Calculations on Fe9Ge in C2/m, monoclinic with DFT (r2SCAN) yield a DOS near E_F (about ±0.2 eV) of 0.475 states/eV per atom, a spin polarization ratio near the Fermi energy of -24.01 % and a maximum spin magnetic moment on a single atom of 2.728 μ_B.